formula	symmetry	functional	calculated band gap [eV]
Cs2BeTi3O8	P21	HSE06	4.38